DFT results

Crystal, Symmetry, Theory, Remark, ΔEf [eV atom⁻¹]
AgAu₈Cu₆, No. 148, PBEsol, -, 0.07
Ba₃In₂Ge₂, No. 71, MS-B86bl, doubtful: it includes the strain energy of another functional's geometry, -0.55
Fr₃KBr₂Cl₂, No. 65, LAK, -, -2.12
scandium(III) selenide, No. 70, r2SCAN, -, -1.98
Pt₃Sn₂SeS₉, No. 8, MACE-MPA-0+D3(BJ) (machine-learned potential), -, -0.47
MgMnSi, P4/nmm, BEEF-vdW, doubtful: it includes the strain energy of another functional's geometry, -0.24
WPt2Ni, I4/mmm, PBEsol, -, -0.28
Ir₄Co₂Ru₃, No. 71, HSE06, doubtful: it includes the strain energy of another functional's geometry, 0.23
BaSrHgBi₂, No. 36, PBEsol, -, -0.77
Ba₂SrCa, No. 99, PBEsol, -, 0.02
Nb2VC2, P4/mbm, LDA, -, -0.41
Zr4C2O, C2/m, HSE06, doubtful: it includes the strain energy of another functional's geometry, -1.41